We ran r2SCAN+rVV10 on tetragonal CdHgTe$_{2}$ (P$\bar{4}$m2) and found that its κ$_{L}$ along the highest-κ direction at 300 K (r2SCAN, BTE) is 0.86 W m⁻¹ K⁻¹.
When rhombohedral KTe$_{2}$Y (R$\bar{3}$m) is calculated with r2SCAN, the κ$_{L}$ along the highest-κ direction at 300 K (r2SCAN, BTE) is 3.82 W m⁻¹ K⁻¹.